First-principles data

| compound | theory | remark | result |
|---|---|---|---|
| Ti-Si-Te-O glass (cation ratio Ti:Si:Te = 85:10:5) | r²SCAN+rVV10 | a learned potential made the glass | density 3.857 g cm⁻³; elastic modulus 111 GPa; average cation coordination 5.37; average bond length 1.915 Å; energy of formation from the elements -3.14 eV/atom |
| CoFeHfB glass (atomic ratio Co:Fe:Hf:B = 40:40:10:10) | r²SCAN | a learned potential made the glass | density 9.139 g cm⁻³; mean coordination 12.4; average bond length 2.557 Å; energy of formation from the elements -0.0202 eV/atom |
| Co–Fe–Ta glass (50 at.% Co, 36 at.% Fe and 14 at.% Ta) | r²SCAN | a learned potential made the glass | density 10.16 g cm⁻³; mean coordination 12.7; average bond length 2.603 Å; energy of formation from the elements 0.0650 eV/atom |
| AsSe glass (atomic ratio As:Se = 30:70) | r²SCAN+rVV10 | a learned potential made the glass | density 4.374 g cm⁻³; elastic modulus 14.4 GPa; mean coordination 2.30; average bond length 2.414 Å; energy of formation from the elements -0.00425 eV/atom |
| Co–Ta–B glass (77 at.% Co, 12 at.% Ta and 11 at.% B) | r²SCAN | a learned potential made the glass | density 10.25 g cm⁻³; mean coordination 12.2; average bond length 2.499 Å; energy of formation from the elements 0.0319 eV/atom |
| silicon boron oxide glass (B/(Si+B) = 0.33) | r²SCAN+rVV10 | a learned potential made the glass | density 2.129 g cm⁻³; elastic modulus 51.2 GPa; average cation coordination 3.65; average bond length 1.551 Å; energy of formation from the elements -2.84 eV/atom |
| Ca–Zr–Fe glass (68 at.% Ca, 20 at.% Zr and 12 at.% Fe) | r²SCAN | a learned potential made the glass | density 2.451 g cm⁻³; mean coordination 12.1; average bond length 3.628 Å; energy of formation from the elements 0.179 eV/atom |
| silicon yttrium aluminum boron oxide glass (Y/(Si+Y+Al+B) = 0.28, Al/(Si+Y+Al+B) = 0.22, B/(Si+Y+Al+B) = 0.1) | r²SCAN+rVV10 | a learned potential made the glass | density 3.309 g cm⁻³; elastic modulus 78.4 GPa; average cation coordination 4.67; average bond length 1.911 Å; energy of formation from the elements -3.22 eV/atom |
| Ta–Ni–Hf glass (56 at.% Ta, 26 at.% Ni and 18 at.% Hf) | r²SCAN | a learned potential made the glass | density 14.53 g cm⁻³; mean coordination 12.5; average bond length 2.901 Å; energy of formation from the elements -0.0305 eV/atom |
| amorphous Si53B39La8 oxynitride with 45% N | r²SCAN+rVV10 | a learned potential made the glass | density 2.845 g cm⁻³; elastic modulus 104 GPa; average cation coordination 3.81; average bond length 1.732 Å; energy of formation from the elements -2.01 eV/atom |
| Ge–Si–S glass (40 at.% Ge, 15 at.% Si and 45 at.% S) | a learned potential | - | density 2.949 g cm⁻³; atomic density (N) 37.24 atoms/nm³; mean coordination number ⟨r⟩ 3.056 |
| amorphous Sb28Ge12Se60 | r²SCAN+rVV10 | a learned potential made the glass | density 4.916 g cm⁻³; elastic modulus 19.0 GPa; mean coordination 2.62; average bond length 2.562 Å; energy of formation from the elements -0.190 eV/atom |
| Co–Ti–Si–B glass (74 at.% Co, 5 at.% Ti, 7 at.% Si and 14 at.% B) | r²SCAN | a learned potential made the glass | density 7.944 g cm⁻³; energy of formation from the elements -0.0521 eV/atom |
| amorphous Ge37Se37Te26 | r²SCAN+rVV10 | a learned potential made the glass | density 4.820 g cm⁻³; elastic modulus 22.9 GPa; mean coordination 2.73; average bond length 2.501 Å; energy of formation from the elements -0.0893 eV/atom |
| As–Se–S glass (23 at.% As, 39 at.% Se and 38 at.% S) | r²SCAN+rVV10 | a learned potential made the glass | density 3.509 g cm⁻³; elastic modulus 13.4 GPa; mean coordination 2.22; average bond length 2.301 Å; energy of formation from the elements 0.0192 eV/atom |
| amorphous Hf40Ta29Si16Zr15 oxide | r²SCAN+rVV10 | a learned potential made the glass | density 7.278 g cm⁻³; elastic modulus 115 GPa; average cation coordination 5.85; average bond length 2.018 Å; energy of formation from the elements -3.36 eV/atom |
| amorphous Al45Si30Mg25 oxide | r²SCAN+rVV10 | a learned potential made the glass | density 2.866 g cm⁻³; elastic modulus 106 GPa; average cation coordination 4.36; average bond length 1.818 Å; energy of formation from the elements -3.08 eV/atom |
| tin indium silicon oxide glass (In/(Sn+In+Si) = 0.17, Si/(Sn+In+Si) = 0.05) | r²SCAN+rVV10 | a learned potential made the glass | density 6.403 g cm⁻³; elastic modulus 123 GPa; average cation coordination 5.74; average bond length 2.067 Å; energy of formation from the elements -1.80 eV/atom |
| silicon aluminum calcium oxide glass (Al/(Si+Al+Ca) = 0.34, Ca/(Si+Al+Ca) = 0.17) | r²SCAN+rVV10 | a learned potential made the glass | density 2.629 g cm⁻³; elastic modulus 83.1 GPa; average cation coordination 4.42; average bond length 1.861 Å; energy of formation from the elements -3.14 eV/atom |
| Ge–Sb–Se glass (15 at.% Ge, 35 at.% Sb and 50 at.% Se) | r²SCAN+rVV10 | a learned potential made the glass | density 5.188 g cm⁻³; elastic modulus 23.2 GPa; mean coordination 2.75; average bond length 2.612 Å; energy of formation from the elements -0.125 eV/atom |
| ZrB glass (atomic ratio Zr:B = 60:40) | r²SCAN | a learned potential made the glass | density 6.033 g cm⁻³; mean coordination 11.1; average bond length 2.813 Å; energy of formation from the elements -0.329 eV/atom |
| amorphous La41Hf38Ta21 oxide | r²SCAN+rVV10 | a learned potential made the glass | density 7.853 g cm⁻³; elastic modulus 109 GPa; average cation coordination 6.64; average bond length 2.263 Å; energy of formation from the elements -3.64 eV/atom |
| indium zinc silicon gallium oxide glass (Zn/(In+Zn+Si+Ga) = 0.24, Si/(In+Zn+Si+Ga) = 0.23, Ga/(In+Zn+Si+Ga) = 0.06) | r²SCAN+rVV10 | a learned potential made the glass | density 5.382 g cm⁻³; elastic modulus 90.1 GPa; average cation coordination 4.84; average bond length 2.002 Å; energy of formation from the elements -2.07 eV/atom |
| As–Te–Se glass (26 at.% As, 50 at.% Te and 24 at.% Se) | r²SCAN+rVV10 | a learned potential made the glass | density 5.189 g cm⁻³; elastic modulus 18.2 GPa; mean coordination 2.33; average bond length 2.616 Å; energy of formation from the elements 0.0656 eV/atom |